Calculated properties

| crystal | symmetry | system | method | remark | result |
|---|---|---|---|---|---|
| Sn3GeS2Se6 | P3m1 | neutral S-on-Se antisite (site 2 of 6), 36-atom cell, from the pure elements | HSE06+D3(BJ) | doubtful: it includes the strain energy of another functional's geometry | defect formation enthalpy ΔHf -0.23 eV |
| tetragonal Cs2CaH4 | I4/mmm, No. 139 | - | PBEsol0 | - | calculated width of the largest electronic gap close to EF 4.634 eV; calculated ε(lowest unoccupied) − ε(highest occupied) 4.634 eV |
| Y8IrZn2 | C2/m | - | PBEsol | - | Debye temperature from elastic wave velocities 211.9 K |
| ScNi2Si | P63/mmc | neutral Si interstitial, 32-atom cell | HSE12 | - | mean density of states in a window of roughly ±0.4 eV centred on EF 0.276 states/eV per atom |
| Heusler MnRu2Ga | - | - | SOGGA | not the ground state | mean density of states in a window of roughly ±0.2 eV centred on EF 0.366 states/eV per atom; ⟨vF⟩ 3.385 10⁵ m/s; degree of spin polarisation around EF 63.69 %; maximum local spin moment 2.553 μB |
| rhombohedral Hf3Zr2C4N | R-3m, No. 166 | - | PBEsol | - | mean density of states in a window of roughly ±0.4 eV centred on EF 0.178 states/eV per atom |
| monoclinic PbCd2ZnSe4 | Cm, No. 8 | (010) surface plane, 6.4 Å film | HSEsol | doubtful: it includes the strain energy of another functional's geometry | specific surface energy 0.24 J m-2 |
| orthorhombic Sr2PtCu3Ge4 | C222, No. 21 | - | r2SCAN | - | a 6.069 Å; lattice parameter b 6.120 Å; lattice constant c 10.12 Å |
| tetragonal Ca4GeP | P4/mmm, No. 123 | substitutional cadmium on the calcium site, 1 in 16 | LDA | doubtful: it includes the strain energy of another functional's geometry | energy of substitution 1.10 eV |
| BaCaZnIn | F-43m | (110) surface, 5.5 Å film | BEEF-vdW | - | work function φ 2.77 eV |
| rhombohedral Cs3GaF6 | R-3, No. 148 | (11-20) surface plane, 13.4 Å film | PBEsol | - | electron affinity χ 1.47 eV |
| CaRhGa3 | I4mm | (100) surface, 10.5 Å film | r2SCAN | - | average nearest-neighbour interatomic distance 2.579 Å; geometric slab thickness excluding atomic radii 8.634 Å; shortest interatomic contact 2.419 Å |
| perovskite CaPbO3 | - | (001) surface plane, 5.7 Å film | HISS | - | electron affinity χ 3.85 eV |
| NiAu5 | C2/m | (100) surface, 17.5 Å film | PBEsol | - | mean density of states in a window of roughly ±0.2 eV centred on EF 0.545 states/eV per atom |
| monoclinic Zn3SSe2 | Cc, No. 9 | (010) surface plane, 5.9 Å film | PBEsol | - | ionisation energy 5.69 eV |
| trigonal SnSSe | P3m1, No. 156 | neutral selenium antisite on the sulfur site (site 3 of 4), 36-atom cell, from the pure elements | PBEsol+D3 | doubtful: it includes the strain energy of another functional's geometry | defect formation enthalpy ΔHf 0.18 eV |
| tetragonal PbSn2SSe2 | I4/mmm, No. 139 | (110) surface plane, 11.8 Å film | PBEsol | - | specific surface energy 0.23 J m-2 |
| hexagonal Mn5Si3 | P63/mcm, No. 193 | substitutional iron on the manganese site (15-fold site), 1 in 20 | PET-OMat-S (machine-learned potential) | - | energy of substitution 0.13 eV |
| hexagonal perovskite CsVCl3 | - | (11-20) surface plane, 14.4 Å film | HSEsol | not the ground state | magnetic moment 0.60 μ_B/atom |
| monoclinic CuZnGaSe3 | Cm, No. 8 | - | DD-PBE0 | - | calculated width of the largest electronic gap close to EF 0.872 eV; calculated ε(lowest unoccupied) − ε(highest occupied) 0.872 eV |
| Y4SiGeS2 | I-4m2 | Bi substituting for Ge, 1 in 4 | PET-MAD-S 1.6 (machine-learned potential) | - | energy of substitution 0.18 eV |
| tetragonal Ti2Ru | I4/mmm, No. 139 | substitutional tantalum on the titanium site, 1 in 18 | r2SCAN-L | doubtful: it includes the strain energy of another functional's geometry | energy of substitution 0.07 eV |
| orthorhombic Zr2Nb3MoN6 | Amm2, No. 38 | - | r2SCAN | - | mean density of states in a window of roughly ±0.4 eV centred on EF 0.331 states/eV per atom |
| monoclinic TiSnTaS6 | Cm, No. 8 | sheet, 1 layer | rev-vdW-DF2 | doubtful | work function φ 5.82 eV |